| Crystal | Symmetry | System | Theory | Remark | Work function Φ [eV] |
|---|---|---|---|---|---|
| WSeTe | C2/m | isolated sheet, 2 ML | r2SCAN+D3(BJ) | - | 4.70 |
| SnSr2Sb2(100) slab | P4/mbm | d_slab = 16.4 Å | r2SCAN+SOC | doubtful | 3.05 |